Relaxed structures from a DFT study of a Ga vacancy near the interface of Si3N4 on the polar faces of Al0.25Ga0.75N

They can include metastable forms and reference structures, such as a clean host or a free molecule. Learned potentials proposed many of the starting structures, and made any amorphous part.

A periodic cell (Al40Ga109H42N292Si100, charge -1, net moment 2 μB), relaxed in HSE06:
583
Lattice="11.0371 11.4701 0 -11.9201 11.4701 0 -0.3003 -0.2072 23.7841" pbc="T T T"
H -4.184 10.318 0.021
H 7.277 10.305 0.014
N 0.041 6.631 0.534
N -1.72 12.671 0.471
N 9.757 12.67 0.47
N -0.4 18.102 0.531
N -2.304 4.409 0.677
N -2.747 15.881 0.674
N 0.752 3.521 0.836
N 2.124 8.899 0.846
N -0.915 9.681 0.829
N -7.173 11.075 0.769
N 4.304 11.076 0.768
N 6.549 13.449 0.799
N -4.928 13.45 0.797
N -8.087 14.184 0.832
N 3.39 14.185 0.832
N 0.311 14.993 0.834
N -5.828 16.497 0.765
N 5.65 16.496 0.764
N 1.685 20.368 0.839
N -1.358 21.146 0.829
N -3.171 7.372 0.92
N -6.233 8.041 0.914
N 5.245 8.04 0.915
N 2.659 17.276 0.948
N -3.611 18.842 0.918
N 3.103 5.805 0.962
N -4.006 10.421 1.007
N 7.467 10.418 0.997
N -10.283 11.885 0.951
N 1.195 11.886 0.953
Ga -3.178 13.975 1.25
Ga 8.3 13.966 1.246
Ga -1.337 7.858 1.337
Al -2.226 10.971 1.322
Al 9.247 10.963 1.313
Al 0.406 1.674 1.358
Ga -0.525 4.87 1.395
Ga -3.645 5.573 1.443
Ga 1.792 7.05 1.378
Al 0.84 10.191 1.425
Ga -5.381 11.747 1.425
Ga 6.098 11.741 1.425
Ga -8.558 12.362 1.438
Ga 2.92 12.364 1.438
Al -0.035 13.152 1.359
Ga -6.229 14.663 1.402
Ga 5.245 14.66 1.401
Ga -0.968 16.346 1.404
Ga 1.345 18.519 1.389
Ga -1.778 19.319 1.358
Al 0.399 21.655 1.417
Ga 2.582 4.094 1.461
Al 4.767 6.268 1.462
Ga -4.491 8.631 1.545
Ga -7.58 9.327 1.497
Ga 3.905 9.327 1.498
Ga 2.136 15.57 1.463
Ga -4.081 17.048 1.457
Al 4.318 17.738 1.456
Ga 6.994 8.624 1.556
N -2.251 10.936 3.237
N 9.221 10.937 3.226
N 0.356 1.75 3.275
N -0.513 4.843 3.308
N -1.374 7.838 3.295
N 0.86 10.075 3.33
N -0.084 13.226 3.272
N -3.129 13.983 3.252
N 8.35 13.984 3.254
N -0.96 16.317 3.303
N -1.817 19.302 3.306
N 0.424 21.542 3.322
N 2.574 4.051 3.406
N -3.65 5.546 3.365
N -6.649 6.328 3.372
N 4.826 6.327 3.379
N 1.733 7.11 3.372
N 6.943 8.621 3.449
N -7.576 9.321 3.42
N 3.893 9.322 3.419
N -5.393 11.674 3.371
N 6.081 11.678 3.371
N -8.428 12.422 3.384
N 3.049 12.426 3.382
N -6.26 14.79 3.357
N 5.219 14.792 3.357
N 2.131 15.527 3.407
N -4.093 17.016 3.366
N 1.296 18.585 3.364
N -4.527 8.612 3.452
Al 3.045 5.827 3.925
Ga -0.932 9.647 3.933
Ga -10.235 11.905 3.92
Ga 1.242 11.919 3.919
Ga -1.822 12.716 3.943
Ga 9.653 12.702 3.942
Ga -4.92 13.485 3.931
Ga 6.553 13.482 3.93
Al 2.595 17.304 3.933
Ga -1.38 21.09 3.898
Ga 0.804 3.514 3.967
Ga -2.275 4.284 3.95
Ga -0.031 6.604 3.994
Ga -3.147 7.34 3.978
Al -6.261 8.076 4.014
Al 5.22 8.08 4.024
Al 2.138 8.853 3.999
Ga -4.025 10.435 3.97
Ga 7.447 10.427 3.972
Ga -7.133 11.14 4.036
Ga 4.341 11.142 4.036
Ga -8.014 14.222 3.99
Ga 3.456 14.228 3.991
Ga 0.351 15.002 3.975
Ga -2.715 15.765 3.957
Al -5.822 16.528 3.987
Al 5.647 16.526 3.975
Al 1.697 20.314 3.996
Ga -0.48 18.079 4.081
Ga -3.581 18.817 4.062
N -1.333 21.348 5.818
N -1.39 1.23 5.898
N 0.774 3.534 5.922
N -2.222 4.298 5.901
N -5.353 5.037 5.859
N 2.993 5.835 5.851
N -0.032 6.552 5.944
N -3.139 7.357 5.915
N -6.273 8.127 5.894
N 5.147 8.137 5.897
N -9.294 8.846 5.899
N 2.149 8.848 5.9
N -0.948 9.646 5.884
N -4.056 10.451 5.922
N 7.401 10.461 5.924
N -10.224 11.922 5.897
N 1.252 11.917 5.892
N -1.827 12.688 5.895
N -4.933 13.421 5.902
N 6.543 13.428 5.904
N -8.03 14.21 5.931
N 3.454 14.219 5.932
N 0.337 14.975 5.926
N -2.669 15.76 5.903
N -5.829 16.488 5.867
N 2.61 17.306 5.853
N -0.338 17.916 5.934
N -3.709 18.818 5.923
N -7.106 11.125 5.987
N 4.358 11.131 5.987
Ga -2.724 2.502 6.512
Ga 2.571 4.045 6.519
Al -0.493 4.795 6.523
Ga -3.597 5.555 6.498
Ga -6.685 6.315 6.517
Ga 4.781 6.318 6.505
Al 1.723 7.088 6.49
Ga -1.363 7.869 6.533
Ga -4.497 8.643 6.505
Ga 6.972 8.62 6.492
Al -7.574 9.356 6.523
Al 3.878 9.365 6.524
Ga 0.826 10.141 6.548
Ga -2.27 10.915 6.542
Al -5.37 11.682 6.531
Al 6.093 11.681 6.532
Ga -3.156 13.977 6.508
Ga -6.253 14.724 6.531
Ga 5.223 14.729 6.531
Ga 2.117 15.529 6.511
Al -0.924 16.294 6.505
Ga -4.03 17.064 6.483
Al 1.276 18.536 6.476
Ga 0.383 1.726 6.556
Ga -10.604 10.117 6.569
Ga 9.158 10.924 6.565
Ga -8.463 12.429 6.563
Ga 3.005 12.436 6.562
Ga -0.057 13.196 6.555
N -0.486 4.786 8.421
N -3.646 5.552 8.436
N 1.724 7.091 8.382
N -7.549 9.328 8.417
N 3.909 9.332 8.418
N -5.381 11.683 8.438
N 6.09 11.689 8.44
N -0.927 16.242 8.419
N -4.1 17.009 8.434
N 1.315 18.567 8.382
N 0.416 1.696 8.531
N -2.725 2.505 8.456
N 2.611 4.003 8.483
N -6.638 6.314 8.48
N 4.823 6.313 8.475
N -1.372 7.907 8.476
N -4.528 8.625 8.451
N 6.921 8.64 8.453
N -10.621 10.191 8.533
N 0.842 10.187 8.523
N -2.268 10.91 8.496
N 9.202 10.922 8.508
N -8.494 12.468 8.528
N 2.978 12.471 8.528
N -0.025 13.16 8.531
N -3.163 13.966 8.456
N -6.292 14.746 8.494
N 5.19 14.755 8.493
N 2.171 15.477 8.48
N -1.815 19.395 8.708
Ga -2.278 4.31 9.03
Ga -0.038 6.599 9.025
Ga -3.163 7.358 9.017
Al -6.25 8.087 9.029
Al 5.21 8.09 9.023
Ga -2.72 15.781 9.015
Al -5.815 16.498 9.04
Ga -0.45 18.049 8.957
Ga -3.647 18.823 8.956
Ga -1.395 1.244 9.111
Ga 0.845 3.513 9.129
Al -5.367 5.031 9.052
Ga 3.023 5.812 9.085
Ga -9.316 8.848 9.113
Ga 2.148 8.854 9.109
Ga -4.051 10.407 9.084
Ga 7.416 10.404 9.089
Ga -7.164 11.131 9.064
Ga 4.305 11.134 9.063
Ga -1.833 12.704 9.105
Ga -4.937 13.468 9.087
Ga 6.535 13.469 9.091
Al -8.021 14.226 9.102
Al 3.453 14.229 9.098
Ga 0.402 14.98 9.119
Ga 2.591 17.28 9.084
Ga -0.921 9.691 9.189
Al -10.195 11.927 9.169
Al 1.274 11.92 9.167
Ga -1.347 21.218 9.219
N -5.347 4.999 10.948
N -3.135 7.379 10.927
N -6.265 8.084 10.919
N 5.205 8.082 10.915
N -2.724 15.78 10.947
N -5.795 16.469 10.941
N -0.454 18.111 10.921
N -3.581 18.852 10.898
N -2.282 4.312 10.956
N 2.962 5.839 11.037
N -0.019 6.639 10.951
N -7.211 11.046 11.007
N 4.263 11.046 11.007
N -8.018 14.234 11.004
N 3.462 14.234 11.002
N 2.528 17.311 11.037
N -1.412 1.298 11.056
N 0.82 3.496 11.128
N -9.298 8.809 11.083
N 2.173 8.804 11.08
N -4.047 10.409 11.05
N 7.429 10.412 11.055
N -10.23 11.925 11.094
N 1.246 11.919 11.093
N -1.852 12.762 11.052
N -4.882 13.448 11.062
N 6.596 13.45 11.065
N 0.381 14.964 11.125
N -0.923 9.752 11.211
N -1.36 21.241 11.233
Ga -0.51 4.863 11.526
Ga -0.951 16.339 11.502
Al 0.354 1.708 11.647
Al -2.694 2.579 11.579
Ga -3.617 5.618 11.583
Ga -6.695 6.27 11.556
Ga 4.782 6.269 11.552
Ga -1.381 7.898 11.603
Ga -4.495 8.594 11.565
Ga 6.981 8.591 11.55
Al -7.55 9.264 11.6
Al 3.923 9.262 11.597
Ga -5.453 11.638 11.592
Ga 6.021 11.636 11.592
Al -0.088 13.18 11.642
Al -3.133 14.049 11.57
Ga -6.249 14.7 11.622
Ga 5.226 14.698 11.626
Ga -4.056 17.089 11.56
Ga -1.822 19.366 11.577
Al 1.668 7.069 11.675
Ga -8.441 12.437 11.705
Ga 3.034 12.437 11.703
Al 1.226 18.541 11.662
Ga 2.605 4.057 11.779
Ga -2.347 11.027 11.751
Ga 9.126 11.032 11.763
Ga 2.161 15.528 11.776
Ga -10.532 10.119 11.873
Ga 0.941 10.116 11.864
H 0.235 1.513 13.226
H -0.204 12.978 13.222
H -8.199 12.593 13.29
H 3.277 12.596 13.288
N -2.538 2.946 13.386
N 6.973 8.273 13.442
N -5.824 11.493 13.426
N 5.652 11.496 13.427
N -2.977 14.413 13.378
N -1.123 16.671 13.438
N -0.683 5.197 13.455
N -3.402 5.767 13.499
N -6.468 6.101 13.456
N 5.005 6.101 13.453
N 1.387 7.154 13.549
N -1.492 7.81 13.497
N -4.502 8.274 13.453
N -3.844 17.237 13.481
N 0.945 18.628 13.54
N -1.936 19.28 13.478
N -7.424 8.685 13.555
N 4.051 8.686 13.553
N 2.947 4.278 13.659
N -6.351 14.608 13.732
N 5.128 14.609 13.733
N 2.507 15.75 13.657
N -9.904 9.834 13.818
N 1.569 9.831 13.817
N -2.901 11.476 13.809
N 8.576 11.478 13.813
H -0.018 4.532 13.877
Si -2.326 4.565 13.93
H -7.218 9.617 13.946
H 4.259 9.618 13.943
H -5.38 14.863 13.944
H 6.098 14.863 13.946
Si -2.766 16.036 13.914
H -0.457 16.007 13.856
Si -3.087 7.408 14.008
Si -5.993 7.611 14.041
Si 5.484 7.611 14.035
Si -3.53 18.877 13.993
Si -0.219 6.838 14.115
Si -0.664 18.31 14.101
Si -7.373 16.121 14.213
Si 4.106 16.122 14.214
H 0.448 2.654 14.304
Si 2.378 8.346 14.313
H 0.009 14.122 14.298
Si 1.937 19.814 14.31
H -2.162 10.984 14.36
H 9.314 10.985 14.363
Si -4.523 11.197 14.49
Si 6.951 11.199 14.49
Si -6.312 12.824 14.451
Si 5.163 12.825 14.453
Si -3.079 13.198 14.564
Si 8.397 13.199 14.57
N 0.554 3.39 15.011
N 0.113 14.861 15.003
Si 2.173 3.907 15.125
Si -10.579 10.606 15.112
Si 0.896 10.605 15.112
N -4.658 12.862 15.15
Si 1.731 15.378 15.12
N 6.818 12.863 15.152
N -10.391 12.278 15.38
N 1.084 12.277 15.381
N -0.807 10.655 15.533
N -1.245 22.127 15.53
N -2.274 4.318 15.598
N -2.714 15.792 15.583
N 5.683 7.659 15.748
N -3.019 7.856 15.715
N -8.552 14.217 15.708
N 2.925 14.217 15.706
N -3.461 19.326 15.704
N -1.378 1.841 15.767
N -5.794 7.657 15.753
N -4.893 10.183 15.789
N 6.584 10.183 15.787
N -7.26 11.948 15.77
N 4.216 11.948 15.771
N -1.82 13.312 15.765
N -0.391 6.79 15.867
N -7.224 16.31 15.946
N 4.254 16.31 15.947
N -0.834 18.262 15.857
Si -0.861 3.461 16.026
N -8.675 8.048 16.004
N 2.803 8.049 16.005
Si -1.304 14.934 16.016
Si -0.095 0.813 16.134
Si -0.539 12.283 16.136
Si -8.895 12.656 16.144
Si 2.581 12.656 16.143
H -2.436 5.109 16.204
H -2.878 16.582 16.19
N 1.941 5.256 16.254
Si -4.449 8.593 16.29
Si 7.03 8.592 16.284
N 1.499 16.726 16.25
Si -1.677 7.584 16.749
Si -7.111 7.934 16.744
Si 4.369 7.934 16.743
N -10.198 10.024 16.75
Si -2.12 19.055 16.74
N 1.28 10.024 16.75
Si -6.212 10.871 16.776
Si 5.265 10.871 16.775
Si -7.39 14.821 16.841
Si 4.086 14.82 16.841
H -5.511 13.53 16.923
H 5.965 13.531 16.924
Si 0.487 5.754 17.006
Si 0.043 17.226 16.999
Si 3.435 5.4 17.055
Si 2.991 16.87 17.054
Si -0.811 21.673 17.149
Si -0.37 10.203 17.152
Si -8.973 9.163 17.445
Si 2.505 9.163 17.445
N -7.241 9.58 17.374
N 4.238 9.581 17.374
N -0.414 4.218 17.468
N -0.858 15.689 17.46
N -6.235 13.836 17.578
N 5.242 13.837 17.578
H -4.669 6.055 17.696
H -5.112 17.526 17.692
N -1.183 8.918 17.789
N -9.331 12.833 17.788
N 2.146 12.834 17.788
N -1.628 20.389 17.782
N -0.147 0.319 17.858
N -2.079 6.434 17.944
N 4.049 6.709 17.95
N -0.589 11.789 17.86
N -2.521 17.905 17.937
N 3.606 18.178 17.95
N -4.402 8.774 18.005
N 7.077 8.774 18.001
N -5.081 11.597 18.032
N 6.396 11.598 18.03
N 3.493 4.012 18.06
N 3.049 15.483 18.059
H -9.89 12.098 18.191
H 1.586 12.099 18.19
N 0.6 6.751 18.439
N 0.158 18.222 18.433
H -3.179 13.618 18.527
H 8.298 13.62 18.533
Si -3.991 17.468 18.646
Si -3.55 5.998 18.651
Si -4.115 10.367 18.73
Si 7.362 10.367 18.727
Si -9.246 14.207 18.797
Si 2.23 14.207 18.797
Si -1.418 3.896 18.906
Si -1.861 15.366 18.9
N -1.829 2.215 18.977
Si -6.021 12.758 19.009
Si 5.456 12.758 19.008
N -2.271 13.685 18.976
N -3.124 4.435 19.201
Si -0.912 6.518 19.229
N -9.372 8.848 19.182
N 2.107 8.849 19.183
N -3.567 15.905 19.195
Si -1.354 17.988 19.222
Si -1.116 0.689 19.275
N 8.973 10.678 19.348
Si -1.558 12.16 19.278
N -2.505 10.678 19.352
Si -1.374 9.302 19.488
Si -1.817 20.771 19.483
Si -4.98 8.13 19.568
Si 6.5 8.131 19.566
Si 4.272 6.284 19.67
Si 3.827 17.754 19.67
N 1.302 3.036 19.826
Si 1.6 7.269 19.787
N -6.942 11.411 19.809
N 4.535 11.412 19.808
N 0.859 14.506 19.825
Si 1.156 18.739 19.785
N -0.547 4.983 19.932
N -0.99 16.453 19.925
N -8.102 13.768 19.977
N 3.376 13.769 19.975
N -6.5 16.381 20.024
N 4.978 16.382 20.026
N 2.561 5.866 20.125
N -3.983 6.866 20.1
N -6.587 7.931 20.117
N 4.893 7.931 20.117
N 2.117 17.336 20.122
N -4.424 18.336 20.096
N -1.584 7.779 20.17
N -4.841 9.758 20.169
N 6.637 9.759 20.166
N -5.523 13.961 20.222
N 5.954 13.961 20.222
N -2.026 19.248 20.164
Si -4.376 4.061 20.296
Si -4.816 15.532 20.294
N -0.028 9.894 20.436
Si -9.762 10.067 20.42
Si 1.717 10.068 20.422
N -9.783 11.794 20.357
N 1.695 11.795 20.357
N -0.47 21.365 20.429
Si 1.125 4.663 20.47
Si 0.68 16.133 20.468
Si 4.782 9.747 20.65
Si -7.026 14.843 20.613
Si 4.451 14.843 20.613
Si -6.697 9.747 20.651
Si -8.15 12.206 20.654
Si 3.328 12.207 20.654
Si 1.127 1.604 20.906
Si 0.685 13.075 20.906
H -0.828 22.177 20.947
N -0.491 0.939 20.996
H -0.385 10.708 20.951
N -0.932 12.408 20.997
Si -2.789 7.377 21.321
H 0.148 8.223 21.349
Si -3.228 18.846 21.317
H -0.297 19.692 21.344
N 0.693 7.364 21.398
N 0.251 18.835 21.395
N -8.339 9.894 21.514
N 3.139 9.894 21.515
Si -4.219 10.095 21.768
Si 7.262 10.096 21.765
N -4.132 4.326 22.033
N -3.547 11.748 22.02
N 7.932 11.75 22.016
N -4.574 15.797 22.031
N 0.771 4.83 22.182
N -1.935 6.031 22.212
N -3.282 8.745 22.173
N 8.201 8.748 22.165
N 5.53 10.154 22.248
N 0.328 16.3 22.179
N -2.377 17.501 22.207
N -5.95 10.152 22.251
H -4.351 12.295 22.347
H 7.129 12.295 22.346
N -7.854 12.413 22.33
N 3.624 12.414 22.33
N -7.413 15.116 22.268
N 4.065 15.115 22.267
Si -1.668 1.256 22.38
N 1.667 2.3 22.393
N -1.37 3.036 22.381
H -6.015 6.138 22.393
H 5.466 6.138 22.392
Si -2.11 12.727 22.384
N 1.226 13.771 22.392
N -1.812 14.505 22.38
Si -0.169 6.24 22.496
Si -0.611 17.711 22.499
Si -2.522 4.406 22.69
Si -2.964 15.877 22.692
Si -7.428 10.831 22.806
Si 4.051 10.832 22.805
Si -6.156 16.22 22.799
Si 5.319 16.219 22.796
Si 0.368 3.349 22.898
Si -8.498 13.884 22.898
Si 2.978 13.884 22.898
Si -0.075 14.822 22.898
H 1.892 8.68 23.611
H -1.263 9.458 23.591
H 1.455 20.143 23.604
H -1.711 20.908 23.592
H -3.524 7.327 23.695
H -6.505 7.884 23.679
H 4.976 7.88 23.681
H -3.959 18.793 23.694
